First-principles data

We ran r2SCAN+rVV10 on SiMe4 adsorbed on bare InP(110) (coverage 0.68 per nm², intact) (remark: this method missed its lab check) and found that its adsorption energy (negative if bound) is -0.55 eV. When the band of the umbrella of CH3 bonded to Si (one mode per cell) at the reacting site after the step SiMe3(NMe2) → SiMe3* + NMe2* on pristine Mo(110) slab (1.1 nm² cell) is calculated with DFT (PBEsol) (remark: not checked against measurements; the product may have lower forms), the IR intensity per cell with the field normal to the surface is 1.8 km/mol. When interstitial F in amorphous In-Ga-Zn oxide (In:Ga:Zn = 3:1:2) (at a site where it rests at charge -1 as a fluoride ion, with F bonded to In at 2.18 Å, Ga at 2.32 Å, In at 2.34 Å, Zn at 2.50 Å, Fermi level at the conduction band minimum, against ½F2) is calculated with DD-PBE0 (remark: a learned potential made the glass; not checked against measurements; one site in one model), the energy of formation for charge state -1 is -3.15 eV. When the reaction O-H* + Ta(NtBu)(NEt2)3 → O-Ta(NtBu)(NEt2)2* + HNEt2 (first ligand exchange) on hydroxylated monoclinic ZrO₂(1̄11) with 4.5 bridging OH/nm² (1.33 nm² cell) is calculated with RPBE//r2SCAN+rVV10 (remark: not checked against measurements), the adsorption energy prior to reaction, negative for binding is 2.04 eV, the reaction energy ΔE, separated reactants → separated products is -0.08 eV, the reaction energy at the most stable site found, from separated reactants to separated products is -0.11 eV, the product-complex energy relative to the separated reactants (products adsorbed, not yet desorbed) is 1.06 eV and the desorption energy of the volatile product is -1.14 eV. When orthorhombic HfO₂ (hafnium oxide) (Pca2₁) (polar orthorhombic structure, axes b < c < a, in tension along [001], other stresses relaxed) is calculated with DFT (PBEsol), the true stress at 10% elongation is 25.2 GPa and the true stress at 12.5% elongation is 12.0 GPa. We ran r2SCAN-D4/SMD//B3LYP-D4 on the oxidation of Si(OH)₃-Si(SiH₃)₂GeH₃ (a cluster analogue of SiGe) at its Si-Si linkage by H₂O₂ in aqueous media (3 further explicit waters, etchant at 1 mol/L, multistep oxidation) (remark: this method missed its lab check; in ωB97M-V/SMD it lies below a neighboring minimum, so is no barrier from that side) and found that its first transition-state free energy with respect to infinitely separated reactants (silicon–oxygen bond formation and hydrogen transfer, 25 °C) is 55.6 kJ mol⁻¹. When an O vacancy (charge +1; the missing O was bonded to 3 Ga; nearest metals Ga at 1.9 Å, Ga at 2.0 Å, Ga at 2.4 Å, Ga at 2.9 Å and In at 3.7 Å) in amorphous In-Ga oxide (In:Ga = 1:5) is calculated with r2SCAN meta-GGA (remark: not checked against measurements; a learned potential made the glass; this form is never the stable one in HSE06), the standard deviation σ of the entire In, Ga and H hyperfine pattern in ESR is 58.5 mT, the residual In, Ga and H hyperfine-induced ESR width without the dominant nucleus (SD of the full spectrum about its centre) is 26.9 mT and the spin participation number divided by the number of atoms in the cell (N ≈ 180) is 0.044. We ran rev-vdW-DF2 on the reaction 2 Co(s) + B2H6(g) → 2 CoB(s) + 3 H2(g) (remark: not checked against measurements) and found that its electronic contribution to the reaction energy is -1.73 eV, its free energy change of the reaction at 200 °C, 1 bar of each gas is -3.04 eV, its free energy change of the reaction at 300 °C, 1 bar of each gas is -3.24 eV and its free energy change of the reaction at 400 °C, 1 bar of each gas is -3.45 eV. When an O vacancy near the interface of SiO₂ on relaxed Si₀.₂₅Ge₀.₇₅(001) (1.6 Å into the amorphous SiO2 from interface 2, at a site bonded to 2 Si) is calculated with HSE06 hybrid DFT (remark: one site in one model), the integrated spin density in charge state +2 is 0.00 μ_B and the minimum Si–Si distance across the vacancy (q = +2) is 4.40 angstrom. When gaseous SiF2(SH) (name: difluoro(sulfanyl)silicon) is calculated with binary-encounter-Bethe (BEB) theory on Hartree-Fock orbitals with an ωB97M-V threshold (remark: this method missed its lab check), the maximum total electron ionization cross section σ_max is 7.86 Å². We ran HSE06 hybrid DFT on O vacancy with added H near the amorphous HfO₂/amorphous Al₂O₃ interface (0.9 Å into the amorphous Al2O3 from interface 1) (remark: one site in one model; the passivant doesn't stay bonded at the defect; its depth differs with its charge; this method missed its lab check) and found that its isotropic hyperfine coupling constant A_iso of the 177Hf nucleus with the most spin density, charge state +2 is 499.9 MHz. We ran r2SCAN on r2SCAN+rVV10 geometries on a surface Al atom (bonded to 5 O; 2.4 Å below the adsorbate-free surface's top heavy atom) beside intact adsorbed acetic acid on bare amorphous Al2O3 (coverage 0.90 per nm²) (remark: one small patch, and a learned potential made the glass; at best metastable, as a reacted form is lower) and found that its Bader atomic charge q(Al) in the electronic ground state is 2.51 e and its final-state partial charge on Al from Bader analysis, including the charge of the core hole is 2.97 e.